DFT results

formula	space group	system	method	result
Nb3S4	P63/m	Fe substituting for Nb, 1 in 12	PBEsol+DMFT	largest lasting moment of a d shell in the paramagnet 2.585 μB; largest instantaneous moment of a d shell 2.808 μB
AuNi4Sc	F-43m	neutral missing scandium atom, 24-atom host supercell	PBEsol+DMFT	largest lasting moment of a d shell in the paramagnet 0.287 μB; largest instantaneous moment of a d shell 1.021 μB
MnO6Pd2	P-31m	-	PBEsol+DMFT	largest lasting moment of a d shell in the paramagnet 2.939 μB; largest instantaneous moment of a d shell 3.136 μB
FeGeTa	Pnma	(010) surface, 3.8 Å thick layer	PBEsol+DMFT	largest lasting moment of a d shell in the paramagnet 0.895 μB; largest instantaneous moment of a d shell 1.992 μB; mass enhancement of the quasiparticles 1.873
Co4Zn	I4/m	(110) surface, 7.8 Å thick layer	PBEsol+DMFT	largest lasting moment of a d shell in the paramagnet 1.547 μB; largest instantaneous moment of a d shell 1.823 μB; mass enhancement of the quasiparticles 4.051
ScFeAl5	P4/mmm	neutral Sc-on-Al antisite (12-fold site), 28-atom cell	PBEsol+DMFT	largest lasting moment of a d shell in the paramagnet 0.306 μB; largest instantaneous moment of a d shell 1.668 μB
AgTi2Zr3	P4/mmm	-	PBEsol+DMFT	largest lasting moment of a d shell in the paramagnet 0.171 μB; largest instantaneous moment of a d shell 1.648 μB; mass enhancement of the quasiparticles 1.084
CoPd2Pt2	I4/mmm	-	PBEsol+DMFT	largest lasting moment of a d shell in the paramagnet 1.496 μB; largest instantaneous moment of a d shell 1.897 μB; mass enhancement of the quasiparticles 2.239
NbPtS3Te	Pm	-	PBEsol+DMFT	largest lasting moment of a d shell in the paramagnet 0.142 μB; largest instantaneous moment of a d shell 1.692 μB; mass enhancement of the quasiparticles 1.064
Co4Ni5	I4/mmm	(001) surface, 3.5 Å thick layer	PBEsol+DMFT	largest lasting moment of a d shell in the paramagnet 1.579 μB; largest instantaneous moment of a d shell 1.851 μB; mass enhancement of the quasiparticles 5.106
BiLaNi	F-43m	neutral missing bismuth atom, 24-atom host supercell	PBEsol+DMFT	largest lasting moment of a d shell in the paramagnet 0.018 μB; largest instantaneous moment of a d shell 0.964 μB
NVZr3	C2/m	-	PBEsol+DMFT	largest lasting moment of a d shell in the paramagnet 0.322 μB; largest instantaneous moment of a d shell 1.879 μB; mass enhancement of the quasiparticles 1.151